Calculations on thermal ALD of Mo on Mo(321) from MoCl5, then H2O (doses: 10 Pa for 2 s then 100 Pa for 10 s, with 5 s purges) with a mean-field microkinetic model on RPBE//rev-vdW-DF2 (worse than guessing on published processes) (remark: this model missed its lab check; every site acts as a step edge in the model; saturation is unsure, as dense layers rebuild the surface; etching; that may be false, as this functional puts deposition too far uphill; etching may be this functional's error) yield a net GPC (Mo, 300 °C) of -0.96 atoms/nm² and a net GPC (Mo, 400 °C) of -31000 atoms/nm².